Formula  System  Method  Remark  Log10 of the rate constant of crossing the barrier in s⁻¹ (25 °C)  Log10 of the rate constant of crossing the barrier in s⁻¹ (250 °C)  Log10 of the rate constant of crossing the barrier in s⁻¹ (600 °C)
bare Ge(100), with buckled dimers (p(2×2))  etch step (*Ge)2(*GeF)GeF → (*Ge)2GeF2 + *Ge (F moving from its neighbour; once the site has reacted with 1 F2), 1.28 nm² cell  transition-state theory on RPBE//r²SCAN+rVV10  r2SCAN+rVV10 missed its lab check on barriers  -9.5  0.1  5.2